Simulation summary

crystal; system; theory; remark; ICOHP(I-Ru), mean for added I bonded to 4 Ru [eV]; average covalent bond order ICOBI between I and Ru for newly added I bonded to 4 Ru
I-covered Ru(101̄0) at a coverage of 8.7 I atoms/nm², starting from the clean surface; cell area 0.92 nm²; r2SCAN+rVV10; "from a provisional projection; its electronic state is in doubt; r2SCAN+rVV10's magnetism here may be an artefact"; -1.69; 0.29